First-principles data

Q: What does PBE0-D3(BJ) on r²SCAN+rVV10 geometries give for one Kr atom in FSG (SiOF) with 7 at.% F (modeled as Si36F8O68) (remark: not checked against measurements; the glass is a bond-switching model)?
A: The median E_a for permeation (highest transition state on the easiest route through the glass vs. the free gas, n = 5 cells) is 1.02 eV and the migration barrier from the lowest-energy site to the highest saddle point on the most favorable path through the glass, median across 5 simulation cells is 1.26 eV.